First-principles data

With r²SCAN, we obtain for an O atom (bonded to 1 In, 1 Ga and 1 Zn; 3.29 Å from the defect) at interstitial H (charge +1; as a hydroxyl; nearest metals Ga at 2.6 Å, Zn at 2.7 Å, In at 2.7 Å, In at 3.0 Å and In at 3.0 Å) in a-InGaZnO4 cooled at a rate of 270 × 10¹² K/s (remark: such values missed their lab check; a learned potential made the glass; includes a lasting rearrangement of the glass) a C_Q(¹⁷O) of 3.40 MHz and an electric field gradient asymmetry parameter of 0.17.